HSE06 gives S on N's site next to Si on Al's site in wurtzite AlN (P63mc) (charge +1, spin 1/2, about Cs symmetry, nucleus: Al with 4 N at 1.88 to 1.91 Å, 3.17 Å from the atom with the most spin, mean of 2 alike) (remark: the isotropic part lacks core polarization) a ²⁷Al isotropic hyperfine coupling constant of 19.0 MHz and a b(²⁷Al) = (A$_∥$ − A$_{iso}$)/2 of 1.41 MHz.